{"compound": "ligand-exchange pathway from RuOF4 + SiH2Cl2 to RuH(O)F3 + SiHCl2F in the gas phase", "method": "transition-state theory with Eckart tunneling on ωB97M-V//ωB97X-D3(BJ)", "remark": "not checked against measurements", "log10 of the fraction of collisions leading to reaction at 100 °C (high-pressure limit)": -12.5, "log10 of the fraction of collisions leading to reaction at 200 °C (high-pressure limit)": -11.0, "log10 of the fraction of collisions leading to reaction at 300 °C (high-pressure limit)": -10.0, "log10 of the fraction of collisions leading to reaction at 400 °C (high-pressure limit)": -9.3}
{"compound": "gas-phase dissociative electron attachment e⁻ + VCp(OH) → V(OH)⁻ + Cp", "method": "B2GP-PLYP-D3(BJ)//ωB97X-D3(BJ)", "remark": "not checked against measurements", "minimum energy thermochemically required for the reaction at 0 K [eV]": 3.98}
{"compound": "single Nb adatom at a close-packed step of Ta(110)", "method": "transition-state theory on RPBE with PBEsol's prefactor", "remark": "the same calculation in r2SCAN+rVV10 missed its lab check on barriers", "hop frequency per pathway for crossing the descending step at 25 °C [s⁻¹]": 2.2e-18, "hop frequency per pathway for crossing the descending step at 100 °C [s⁻¹]": 2.6e-12, "hop frequency per pathway for crossing the descending step at 250 °C [s⁻¹]": 2.3e-05, "hop frequency per pathway for crossing the descending step at 400 °C [s⁻¹]": 0.16}
{"compound": "AlN", "system": "complex of beryllium replacing aluminum and germanium replacing aluminum, charge -1, spin 1/2, about Cs symmetry, nucleus: N with 1 Be at 1.79 Å, 2 Al at 1.89 Å and 1 Ge at 1.95 Å, 1.95 Å from the atom with the most spin", "method": "PBEsol on HSE06 geometries", "remark": "this charge is never the stable one", "¹⁴N isotropic hyperfine coupling constant [MHz]": 54.1, "¹⁴N anisotropic hyperfine constant b (A∥ = a + 2b) [MHz]": 5.70, "¹⁴N nuclear quadrupole coupling constant [MHz]": 1.76, "Voronoi atomic spin population ρ [electrons]": 0.122}
{"compound": "amorphous In-Ga mixed oxide with a molar In-to-Ga ratio of 1:5", "system": "O atom (of a hydroxyl; neighbours Ga at 1.87 Å (which has 4 O), Ga at 2.06 Å (5 O); H at 0.972 Å; 0.97 Å from the defect) at interstitial H (charge +1; as a hydroxyl; nearest metals Ga at 2.4 Å, Ga at 2.5 Å, Ga at 2.6 Å, Ga at 2.8 Å and Ga at 3.1 Å), 1 eV line broadening, absolute energy scale set by the measured peak of ZnO", "method": "r2SCAN with a full core hole", "remark": "such values missed their lab check; a learned potential made the glass; includes a lasting rearrangement of the glass", "E_onset (O K-edge, σ = 0.25 Mb) [eV]": 534.15, "absorption-weighted mean photon energy ⟨E⟩ at the O K edge from 528 to 548 eV [eV]": 539.60, "position of the 1st of 3 absorption peaks at the O K edge [eV]": 537.1, "O K-edge XAS peak position (peak 2 of 3) [eV]": 539.5, "energy of the 3rd of 3 peaks in the O K-edge XAS spectrum [eV]": 547.0}
{"compound": "anatase TiO2(001) with a terminal hydroxyl coverage of 4.7 OH/nm²", "system": "reaction (O)2Ti(OiPr)2* + H2O → (O)2Ti(OH)(OiPr)* + iPrOH (co-reactant's ligand exchange; following O-H* + Ti(OiPr)4 → O-Ti(OiPr)3* + iPrOH and then O-H* + O-Ti(OiPr)3* → (O)2Ti(OiPr)2* + iPrOH; the grafted Ti is bonded to two O of the surface), 1.28 nm² supercell", "method": "ωB97M-V//r2SCAN+rVV10", "remark": "r2SCAN+rVV10 missed its lab check on barriers", "forward reaction barrier from the adsorbed state [eV]": 0.37, "transition state energy with respect to the isolated reactants [eV]": -0.22, "Ea,rev (from adsorbed products) [eV]": 0.26, "Ea,overall incl. desorption (largest energy increase from any state to a later one) [eV]": 0.86}
{"compound": "reaction H2O2* → 2 OH* on Ir(111) precovered with 1.9 hfac per nm²", "system": "1.61 nm² cell, hfac: hexafluoroacetylacetonate", "method": "harmonic transition-state theory on r2SCAN+rVV10//rev-vdW-DF2", "remark": "the same calculation in rev-vdW-DF2 missed its lab check on clean surfaces' barriers; an adsorbed state may be short-lived; the saddle has no imaginary mode on a rigid slab; the saddle is mainly another motion than the bond's breaking", "200 °C forward rate constant, log10(k/s⁻¹)": 12.5, "300 °C forward rate constant, log10(k/s⁻¹)": 12.5, "400 °C forward rate constant, log10(k/s⁻¹)": 12.4}
{"compound": "amorphous SiO2 covered with Si-CH3 at 4.1 per 100 Å²", "system": "one impact of a neutral 25 eV Kr atom, normal incidence, aimed 0.1 Å from the highest Si atom, on a line passing 1.28 Å from H 1.7 Å above the top and 1.40 Å from C 0.8 Å above the top, slab at 0 K", "method": "r2SCAN molecular dynamics", "remark": "not checked against measurements; one trajectory, not a mean; a learned potential made the glass", "exit angle of the scattered Kr from the surface normal [°]": 23, "change in flight direction of the Kr projectile on reflection [°]": 157}
{"compound": "initially bare hexagonal La2O3(0001) after adsorption of 11.6 HBr per nm²", "system": "removal of one surface atom as LaBr3(g), 1.20 nm² supercell", "method": "r2SCAN+rVV10", "remark": "not checked against measurements; a rebuilt layer, which a real surface needn't reach; an upper bound", "removal energy of the most easily removed site found, with surface species providing any ligands [eV]": 6.08}
{"compound": "hydrogen in-diffusion at the stepped Rh(211) surface", "system": "15.5 H/nm² (11/cell), weakest-bound adatom, surface → subsurface (≤ 2.15 Å deep), most stable site of each, rest on the surface", "method": "RPBE on rescaled rev-vdW-DF2 geometries", "remark": "not checked against measurements", "overall electronic energy barrier (w/o ZPVE) [eV]": 0.63}
{"compound": "InP", "system": "arsenic interstitial defect, charge-neutral paramagnetic centers with 1 unpaired electron, N_def = 1×10^20 cm^-3", "method": "r2SCAN + T-matrix and Boltzmann transport", "remark": "this method missed its lab check; leaves out scattering by the defect's spin or reorientation; its structure depends on the supercell's size", "phonon thermal conductivity kph at 300 K for a Casimir length of 20 nm [W/(m K)]": 3.26, "phonon thermal conductivity kph at 300 K for a Casimir length of 100 nm [W/(m K)]": 6.11, "phonon thermal conductivity kph at 300 K for a Casimir length of 1000 nm [W/(m K)]": 9.74}
{"compound": "gas-phase ion-pair formation e⁻ + B(CH2SiMe3)Cl2 → B(CH2SiMe3)Cl⁺ + Cl⁻ + e⁻", "method": "CCSD(T)//ωB97X-D3(BJ)", "remark": "not checked against measurements", "minimum energy thermochemically required for the reaction at 0 K [eV]": 7.77}
{"compound": "the reaction Mo(C6H6)2* + O* → Mo(cyclo[CCHCHCHCHCH])(C6H6)* + OH* on Mo(321)", "method": "rev-vdW-DF2", "remark": "this method puts whole depositions too far uphill; an adsorbate's ring lies on the surface, and has nearly left its metal", "ΔE of reaction with adsorbates at infinite separation [eV]": 0.07}
{"compound": "amorphous 5:1:3 indium-gallium-zinc oxide", "system": "O atom (bonded to 2 In and 2 Zn; 2.72 Å from the defect) at an O vacancy holding two H (charge 0; as two H on metals; the missing O was bonded to 2 In, 1 Ga and 1 Zn; nearest metals Zn at 2.1 Å, Ga at 2.1 Å, In at 2.2 Å, In at 2.3 Å and In at 3.4 Å)", "method": "r2SCAN meta-GGA", "remark": "such values missed their lab check; a learned potential made the glass", "C_Q(¹⁷O) [MHz]": -3.12, "η (EFG)": 0.53}
{"compound": "amorphous In-Zn oxide (In:Zn = 1:2)", "system": "Zn atom (bonded to 4 O; 3.44 Å from the defect) at interstitial H (charge -1; as a hydroxyl; nearest metals Zn at 2.3 Å, Zn at 2.4 Å, In at 2.8 Å, Zn at 3.0 Å and In at 3.0 Å)", "method": "HSE06 on r2SCAN geometries", "remark": "such values missed their lab check; a learned potential made the glass; it may ionize in a larger cell; metals trap two of the electrons, and in HSE06 such forms are almost never as stable as charge +1", "C_Q(⁶⁷Zn) [MHz]": 23.7}
{"compound": "amorphous In-Ga-Zn oxide (In:Ga:Zn = 1:3:6)", "system": "Ga atom (bonded to 4 O; 2.65 Å from the defect) at interstitial H (charge -1; as a hydroxyl; nearest metals Zn at 2.4 Å, Ga at 2.4 Å, Zn at 2.5 Å, Zn at 2.6 Å and Ga at 2.6 Å)", "method": "r2SCAN meta-GGA", "remark": "not checked against measurements; a learned potential made the glass; metals trap two of the electrons, and in HSE06 such forms are almost never as stable as charge +1; includes a lasting rearrangement of the glass; without the cell's charged background, about 0.2 eV higher per unit of positive charge; with the core hole its sign may differ", "initial-state Ga 1s core-level binding energy shift relative to the Ga average in the defect-free film [eV]": 0.16, "ΔEB(Ga 1s, initial state) with respect to the same site in the defect-free cell [eV]": -0.11}
{"compound": "SiO2 on the polar planes of SiC (4H polytype, model 4)", "system": "C atom (bonded to 3 Si at 1.88 to 1.91 Å and 1 P at 1.89 Å; bonded to the added P; 1.3 Å into the 4H-SiC from the interface at the Si face (0001) of 4H-SiC) at a C dangling bond (backed by three C, a C on a Si site of the top layer) with P in place of the C (charge 0; 0.6 Å into the 4H-SiC from the interface at the Si face (0001) of 4H-SiC) in a stack", "method": "PBEsol ΔSCF on HSE06 geometries", "remark": "atoms' shifts narrowly missed their lab check; one small model of the interface", "C 1s core-level shift (CLS) referenced to the same atom in the defect-free cell [eV]": -0.30, "initial-state contribution to the C 1s core-level shift relative to the same atom without the defect [eV]": -0.24, "contribution of final-state screening to the carbon 1s XPS shift compared with the same atom without the defect [eV]": -0.06}
{"compound": "Rh_2 on F-terminated TiN(111), F filling every site of the next N layer", "system": "energetically lowest form found, including reactive binding to the surface", "method": "RPBE", "remark": "the same calculation in r2SCAN+rVV10 missed its lab check; it reacts with the surface, and a lower structure may well be missing; an idealized termination", "energy released per atom when isolated adatoms aggregate into the cluster (positive if exothermic) [eV]": -0.08}
{"compound": "amorphous In-Zn mixed oxide with a molar In-to-Zn ratio of 1:1", "system": "Zn atom (bonded to 4 O; 3.90 Å from the defect) at an O vacancy holding two H (charge 0; as two H on metals; the missing O was bonded to 3 In; nearest metals In at 1.9 Å, In at 2.3 Å, In at 2.4 Å, Zn at 3.2 Å and Zn at 3.3 Å)", "method": "r2SCAN meta-GGA", "remark": "such values missed their lab check; a learned potential made the glass; includes a lasting rearrangement of the glass", "C_Q(⁶⁷Zn) [MHz]": 35.4, "η (EFG)": 0.16}
{"compound": "sinoite (Si2N2O)", "system": "complex of carbon replacing nitrogen and phosphorus replacing silicon, charge +1, spin 1/2, about C1 symmetry, nucleus: O with 2 Si at 1.61 to 1.63 Å, 2.79 Å from the atom with the most spin", "method": "HSE06 hybrid DFT", "smallest-magnitude principal value of the ¹⁷O hyperfine tensor [MHz]": 2.02, "oxygen-17 hyperfine interaction tensor eigenvalue with the middle absolute value [MHz]": 2.12, "largest-magnitude principal value of the ¹⁷O hyperfine tensor [MHz]": -5.84, "core-polarisation term of the isotropic ¹⁷O HFCC [MHz]": 1.96}
{"compound": "ZnSe", "space_group": "F-43m, No. 216", "system": "Zn-site Na at the 30° Se-core Shockley partial, b = 1/6⟨112⟩, ξ ∥ ⟨110⟩, slip plane (111), lowest-energy core configuration found, one defect every 16.0 Å along the line", "method": "HSE06 on r2SCAN geometries", "remark": "not checked against measurements", "thermodynamically stable defect charge state at the core, midgap Fermi level [e]": 1, "thermodynamically stable defect charge state in bulk, midgap Fermi level [e]": -1}
{"compound": "amorphous 2:1:2 indium-gallium-zinc oxide", "system": "O atom (neighbours Zn at 1.96 Å (which has 4 O), Zn at 2.09 Å (4 O), In at 2.18 Å (5 O), In at 2.20 Å (5 O)), defect-free, melt-quenched sample 5, broadened by 1 eV, energy scale aligned to the experimental peak of ZnO", "method": "LAK with a full core hole on r2SCAN geometries", "remark": "such values missed their lab check; a learned potential made the glass", "E_onset (O K-edge, σ = 0.25 Mb) [eV]": 531.52, "absorption-weighted mean photon energy ⟨E⟩ at the O K edge from 528 to 548 eV [eV]": 538.24, "position of the 1st of 3 absorption peaks at the O K edge [eV]": 533.5, "O K-edge XAS peak position (peak 2 of 3) [eV]": 535.5, "energy of the 3rd of 3 peaks in the O K-edge XAS spectrum [eV]": 539.4}
{"compound": "atomic N adsorbed on GaN(10-10), with one NH2 on each top Ga and one H on each top N", "system": "1.01 adsorbates per nm²", "method": "rev-vdW-DF2//r2SCAN+rVV10", "remark": "not checked against measurements; at best metastable, as a reacted form is lower in r2SCAN+rVV10", "Ead (negative values indicate attraction to the surface) [eV]": -1.61, "energy of adsorption from half an isolated N2 molecule [eV]": 3.55}
{"compound": "amorphous In-Ga mixed oxide with a molar In-to-Ga ratio of 2:1", "system": "O atom (of a hydroxyl; neighbours In at 2.13 Å (which has 5 O), In at 2.14 Å (6 O); H at 0.977 Å; 0.98 Å from the defect) at interstitial H (charge +1; as a hydroxyl; nearest metals In at 2.6 Å, In at 2.8 Å, In at 2.8 Å, Ga at 3.3 Å and In at 3.6 Å)", "method": "r2SCAN with half a core hole", "remark": "such values missed their lab check; a learned potential made the glass", "O K-edge XAS onset shift vs. the same atom in the defect-free structure [eV]": 1.39, "O K-edge absorption centroid shift relative to the same atom without the defect [eV]": 1.34}
{"compound": "Sc adatom defect in free-standing monolayer MoSe2 (2H phase)", "method": "HSE06 hybrid DFT", "remark": "the same atoms are lower as another defect; the spin is unsure; may be a broken-symmetry spin state; such sites, shapes and spins missed their lab check", "N_↑ − N_↓ (q = 0) [Bohr magnetons]": 1}
{"compound": "an O vacancy near the interface of SiO2 on the polar faces of Al0.25Ga0.75N", "system": "4.7 Å into the amorphous SiO2 from interface 2, the N face, (000-1), of Al0.25Ga0.75N against SiO2, at a site bonded to 2 Si", "method": "HISS", "remark": "one site in one model; shallow levels aren't counted; its rebonding leaves an atom further out short of a bond", "q(EF = E_VBM), Al0.25Ga0.75N [e]": 2, "thermodynamically stable charge state at EF = E_CBM in Al0.25Ga0.75N [e]": 0.00}
{"compound": "bixbyite In2O3", "system": "yttrium replacing indium, In(C2) site, q = +2", "method": "r2SCAN meta-GGA", "radial distance R of the 2 nearest O atoms from Y [Å]": 2.20, "Y–O stretching force constant for the 2 nearest O neighbors [eV/Å²]": 7.3, "Y–O distance (3rd to 4th nearest O atoms) [Å]": 2.22, "radial force constant per pair for the 3rd to 4th shortest Y–O distances [eV/Å²]": 5.8, "Y–O distance (5th to 6th nearest O atoms) [Å]": 2.23, "bond-stretching force constant k between Y and its 5th through 6th closest O atoms [eV/Å²]": 7.1}
{"compound": "Si on Ga's site with added H near the interface of pseudomorphic Al0.25Ga0.75N on GaN(0001)", "system": "3.6 Å into the GaN from interface 1, the Ga face, (0001), of GaN against Al0.25Ga0.75N", "method": "TASK", "remark": "one site in one model; the passivant doesn't stay bonded at the defect; the same calculation in HSE06 missed its lab check", "thermodynamic charge-state transition energy (+2/0) from the valence band top of GaN [eV]": 1.95}
{"compound": "additional S atom in a-MoN", "system": "in one cell, at the highest saddle of the easiest endless path, with nearby atoms N 1.91, Mo 2.31, Mo 2.33, Mo 2.33, Mo 2.61, Mo 2.90 Å away", "method": "r2SCAN meta-GGA", "remark": "a learned potential made the glass", "Bader charge on S [e]": -0.46, "approximate partial atomic volume of sulfur [Å³]": 16.7, "displacement of the most displaced host atom (N) [Å]": 0.74}
{"compound": "hexagonal GeO2", "system": "complex of aluminum replacing germanium and silicon replacing germanium, charge -1, C1 symmetry, local vibrational mode: the 5th highest of 11, in a phonon gap", "method": "r2SCAN meta-GGA", "remark": "its lab check passed, but had no case like this", "harmonic frequency [cm^-1]": 672, "harmonic frequency with the defect's ²⁸Si replaced by ³⁰Si [cm^-1]": 664, "harmonic wavenumber after ¹⁶O → ¹⁸O isotopic substitution of one oxygen atom 1.64 Å from the defect's silicon [cm^-1]": 663}
{"compound": "monoclinic HfO2", "space_group": "P21/c", "system": "Ba on Hf's site next to a vacancy of O, on the O site with 3 Hf neighbours at a mean 2.08 Å, net spin 1 μB at charge -1 and 0 μB at charge -2", "method": "HSE06 + one-dimensional multiphonon theory", "remark": "depends on where the coupling is taken; such values missed their lab check badly, and real capture can be far faster", "electron trapping cross-section at 300 K, direct multiphonon mechanism, trap charge -1 before capture [cm²]": 1.4e-19, "electron trapping cross-section at 150 K, direct multiphonon mechanism, trap charge -1 before capture [cm²]": 3.1e-20, "electron trapping cross-section at 450 K, direct multiphonon mechanism, trap charge -1 before capture [cm²]": 2.8e-19, "direct multiphonon rate coefficient for electron capture at T = 300 K into the defect with initial charge q = -1 [cm³/s]": 1.3e-12, "thermal activation energy of σn near 300 K, electron capture at q = -1 [eV]": 0.05}
{"compound": "TaN", "space_group": "P-62m, No. 189", "system": "migration of the gold interstitial", "method": "r2SCAN meta-GGA", "remark": "not checked against measurements; may not be converged with the cell's size", "solution energy at the highest saddle point, relative to bulk Au [eV]": 13.06}